DFT results

compound  symmetry  case  method  remark  result
Mg2MoPd9  P4/mmm  neutral Mo vacancy, 48-atom cell  r2SCAN  -  electronic DOS in a window of about ±0.4 eV centered on the Fermi energy 0.820 states/eV per atom
Ag₈Al  I4/mmm  -  MGGAC  -  electronic DOS in a window of about ±0.4 eV centered on the Fermi energy 0.269 states/eV per atom
NbTi₅C₆  P3̄m1  Mg_Ti defect (site 1 of 3), 1 of 20 replaced  PBEsol  -  electronic DOS in a window of about ±0.4 eV centered on the Fermi energy 0.216 states/eV per atom
Hf₂NbC₃  P3̄m1  V_Hf× defect, 24-site supercell  LAK  -  electronic DOS in a window of about ±0.4 eV centered on the Fermi energy 0.265 states/eV per atom
Ag2CuAl  P2/m  neutral Cu vacancy, 32-atom cell  HSE03  -  electronic DOS in a window of about ±0.4 eV centered on the Fermi energy 0.244 states/eV per atom
WIr3  Pm-3m  neutral Ir vacancy, 32-atom cell  PBEsol  -  electronic DOS in a window of about ±0.4 eV centered on the Fermi energy 0.693 states/eV per atom
Ba₂ScRuO₆  Fm3̄m  Scᵢ× defect, 30-site supercell  PBEsol  not the ground state; doubtful: the moment doesn't fit the electron count, so bands are partly filled on this k-mesh  electronic DOS in a window of about ±0.4 eV centered on the Fermi energy 0.270 states/eV per atom; spin polarization P close to the Fermi level -2.83 %; total spin magnetic moment of the cell 4.311 μB; highest spin moment of any atom 1.434 μB
BaLaRu₂Ge₂  P4mm  -  LDA  -  electronic DOS in a window of about ±0.4 eV centered on the Fermi energy 0.673 states/eV per atom
Ta4V4FeCo3  P422  -  HSE12  doubtful: the cell isn't fully relaxed  electronic DOS in a window of about ±0.4 eV centered on the Fermi energy 0.583 states/eV per atom; E_mix (ref. TaVCo and TaVFe, both P4/nbm) 3.721 meV per atom
CrRuPt₄  Amm2  -  PBEsol  -  electronic DOS in a window of about ±0.4 eV centered on the Fermi energy 1.206 states/eV per atom; spin polarization P close to the Fermi level 31.21 %; highest spin moment of any atom 1.702 μB; E_mix (ref. CrRu₅ and CrPt₅, both P6̄2m) -3.822 meV per atom
LaRh₂CoGa₄  R3̄m  V_Rh× defect, 32-site supercell  r2SCAN+SOC  -  electronic DOS in a window of about ±0.4 eV centered on the Fermi energy 0.468 states/eV per atom
Ir3Si  I4/mcm  Cd substituting for Ir (12-fold site), 4.17% Cd  r2SCAN  -  electronic DOS in a window of about ±0.4 eV centered on the Fermi energy 0.480 states/eV per atom
HfSnS₃Te  Cm  -  vdW-DF-C09  -  electronic DOS in a window of about ±0.4 eV centered on the Fermi energy 0.118 states/eV per atom
CoNi₁₃Ge₂  P6̄m2  -  LDA  -  electronic DOS in a window of about ±0.4 eV centered on the Fermi energy 1.377 states/eV per atom; spin polarization P close to the Fermi level -35.04 %; highest spin moment of any atom 1.690 μB
ordered Sr₀.₁₂₅Ca₀.₈₇₅  Fm3̄m  Na_Sr defect, 1 of 4 replaced  r2SCAN-L  -  electronic DOS in a window of about ±0.4 eV centered on the Fermi energy 1.160 states/eV per atom
Mn₂TiCrTe₆  R3  V_Te× defect (site 2 of 2), 30-site supercell  LDA  -  electronic DOS in a window of about ±0.4 eV centered on the Fermi energy 0.574 states/eV per atom; spin polarization P close to the Fermi level 21.78 %; total spin magnetic moment of the cell 9.066 μB; highest spin moment of any atom 4.319 μB